Simulation summary

MgCr2O2(PO4)2 (P1) by r²SCAN+U => Pugh ratio (K/G) 1.73, compressional wave velocity 7.77 km/s, shear-wave speed c$_s$ 4.44 km/s, mean sound speed 4.93 km/s, characteristic Debye temperature Θ 660 K, minimum lattice contribution to the thermal conductivity 1.9 W m-1 K-1
GeSbP (Pm) by r²SCAN+rVV10 => Pugh ratio (K/G) 1.39, compressional wave velocity 3.85 km/s, shear-wave speed c$_s$ 2.34 km/s, mean sound speed 2.58 km/s, characteristic Debye temperature Θ 261 K, minimum lattice contribution to the thermal conductivity 0.55 W m-1 K-1